Calculated properties

r2SCAN meta-GGA run on interstitial H defect in the near-interface region of a SiO₂/4H-SiC(11̄00) stack, amorphous SiO₂ layer, 1.7 Å away from interface 1, bonded to 1 oxygen atom(s) when the charge is +1 and 1 when it is -1 (remark: one site in one model; its rebonding leaves an atom further out short of a bond; involves a charge that breaks a bond of the interface's own; the H stays a proton, with its electrons on the stack's own atoms; the same calculation in HSE06 missed its lab check) finished: transition level above valence band of 4H-SiC (+1/0) = 0.41 eV, transition level above valence band of 4H-SiC (0/-1) = 1.60 eV